Simulation summary

the reaction CH2NH2* → CH2* + NH2* on N/Ti-terminated TiN(100) / harmonic transition-state theory on RPBE//rev-vdW-DF2 / decadic logarithm of the forward rate coefficient in s⁻¹ at 200 °C 0.0 / decadic logarithm of the forward rate coefficient in s⁻¹ at 300 °C 2.4 / decadic logarithm of the forward rate coefficient in s⁻¹ at 400 °C 4.2 / base-10 logarithm of the per-site reverse rate constant in s⁻¹ at 300 °C and unit coverages 7.5
dissociation of adsorbed CH₃CCH into CH₃CC* and H* on Si-terminated NiSi₂(111) / harmonic transition-state theory on RPBE//rev-vdW-DF2 / decadic logarithm of the forward rate coefficient in s⁻¹ at 200 °C 1.4 / decadic logarithm of the forward rate coefficient in s⁻¹ at 300 °C 3.6 / decadic logarithm of the forward rate coefficient in s⁻¹ at 400 °C 5.1 / base-10 logarithm of the per-site reverse rate constant in s⁻¹ at 300 °C and unit coverages 7.3 / common logarithm of the reaction probability per molecule striking the surface from the gas at 300 °C -6.3
splitting of NH₂NH* into co-products NH₂* and NH* on the (0001) face of ruthenium / harmonic transition-state theory on optB88-vdW//rev-vdW-DF2 (remark: the same calculation in rev-vdW-DF2 missed its lab check on barriers) / decadic logarithm of the forward rate coefficient in s⁻¹ at 200 °C 8.7 / decadic logarithm of the forward rate coefficient in s⁻¹ at 300 °C 9.6 / decadic logarithm of the forward rate coefficient in s⁻¹ at 400 °C 10.2 / base-10 logarithm of the per-site reverse rate constant in s⁻¹ at 300 °C and unit coverages -5.6
MoO(OH)Cl₂* → MoO₂Cl₂* + H* on Mo(321) / harmonic transition-state theory on r2SCAN+rVV10//rev-vdW-DF2 (remark: the same calculation in rev-vdW-DF2 missed its lab check on barriers) / decadic logarithm of the forward rate coefficient in s⁻¹ at 200 °C 5.4 / decadic logarithm of the forward rate coefficient in s⁻¹ at 300 °C 6.7 / decadic logarithm of the forward rate coefficient in s⁻¹ at 400 °C 7.6 / base-10 logarithm of the per-site reverse rate constant in s⁻¹ at 300 °C and unit coverages -1.5